Computed values

Q: What does a learned potential, on a structure that the potential relaxed and DFT didn't give for GaIrBa in Pnma?
A: The volume after relaxation with a machine-learning interatomic potential instead of DFT is 23.14 Å3/atom, the E_f (MLIP energy and geometry, not DFT-relaxed) is -0.337 eV per atom and the MLP-predicted formation energy with respect to competing phases for a structure relaxed by the MLP only, without DFT is 144 meV/atom.

Q: What does HSE06 hybrid DFT give for CdYNaF6 in P3?
A: The theoretical electronic band gap is 7.5 eV.